According to r²SCAN+rVV10, full-Heusler Ru$_2$MnSb has a volume of 14.8 Å³ per atom.

At the HSEsol level, strontium hydride [P6$_3$/mmc, no. 194] shows a calculated band gap of 2.01 eV.